{"compound": "ThIrSb (thorium iridium antimonide)", "space_group": "F4̄3m", "method": "r2SCAN", "theoretical Eg (direct) [eV]": 0.54}
{"compound": "Fe2Ga2S5", "space_group": "P-3m1", "method": "HSE06", "theoretical Eg (direct) [eV]": 2.11}